At the DFT-PBEsol level, ZrTiN2 (R-3m) shows a density of 6.57 g/cm³, an energy above competing phases of 52 meV/atom and a states at Fermi level of 0.38 per eV per atom.
According to rev-vdW-DF2, rhombohedral As3 Cs2 Th2 (R$\bar{3}$m) has a density of 5.83 g/cm³, an energy above competing phases of 21 meV/atom and a states at Fermi level of 0.34 per eV per atom.